Computed values

ωB97M-V/SMD//B3LYP-D4 with no outer waters run on aqueous [VOF3(HF)(H2O)], distorted octahedral, singlet finished: lowest Wiberg index of any vanadium–fluorine bond = 0.71, highest vanadium–fluorine Wiberg bond order = 0.76, Wiberg bond order from V to HF = 0.05, V–O(oxo) Wiberg bond order = 2.14, V–OH₂ bond order (Wiberg) = 0.31